First-principles data

Calculations on an O atom (bonded to 1 In, 1 Ga and 2 Zn; 2.93 Å from the defect) at an O vacancy holding one H (charge -1; as H on metal; the missing O was bonded to 1 Ga and 3 Zn; nearest metals Zn at 1.7 Å, Ga at 2.1 Å, Zn at 2.5 Å, Zn at 2.8 Å and In at 2.8 Å) in amorphous oxide with a metal composition of In:Ga:Zn = 2:1:2 with r2SCAN (remark: not checked against measurements; a learned potential made the glass; it may ionize in a larger cell; metals trap two of the electrons, and in HSE06 such forms are almost never as stable as charge +1; without the cell's charged background, about 0.2 eV higher per unit of positive charge; with the core hole its sign may differ) yield an initial-state O 1s binding-energy shift (relative to its element's mean in the defect-free film) of -0.20 eV and an initial-state O 1s binding-energy shift (relative to the same atom without the defect) of 0.29 eV.
Calculations on Be-doped, O-deficient tetragonal Hf0.5Zr0.5O2 (P42/nmc) with Be on 3.12% of cation sites and compensating vacancies on 1.56% of O sites (clamped to the polar phase's (001) plane at -2% biaxial strain, in its own lowest orientation, one quasi-random Zr16Hf15BeO63 cell) with HSE06 on r²SCAN+rVV10 geometries (remark: not checked against measurements) yield a highest filled level relative to the polar Pca21 film's (aligned at the anions) of -0.04 eV and a lowest empty level relative to the polar Pca21 film's (aligned at the anions) of 0.23 eV.
Calculations on an In atom (bonded to 6 O at 2.07 to 2.32 Å) in amorphous oxide with a metal composition of In:Ga:Zn = 3:1:1 (defect-free, quenched sample 7) with r2SCAN (remark: such values missed their lab check, which had only other elements; a learned potential made the glass) yield a quadrupole coupling C_Q of ¹¹⁵In of -195 MHz and a field-gradient asymmetry η of 0.75.
With r²SCAN+rVV10//rev-vdW-DF2, we obtain for the SiH3–Cl bond-breaking step SiH3Cl* → SiH3* + Cl* on Si-terminated t-MoSi2(112) with 1.8 C6H6 nm⁻² preadsorbed (1.65 nm² cell) (remark: the same calculation in rev-vdW-DF2 missed its lab check on clean surfaces' barriers; the clean surface's cell may differ in width) an energy of the transition state less that on the clean surface, both relative to the gas of 0.28 eV.